{"formula": "MgHg2Zn2S5", "sg": "C2221", "xc": "LDA", "effective mass of electrons [m₀]": 0.12}
{"formula": "Pt8Zr", "sg": "I4/mmm, #139", "xc": "r2SCAN+SOC", "density of states within about 0.2 eV of the Fermi energy [states/eV per atom]": 0.881}